{"formula": "trigonal CoNi2Al3", "sg": "P-3m1", "xc": "MACE-MPA-0 (machine-learned potential)", "volume [Å³ per atom]": 11.9}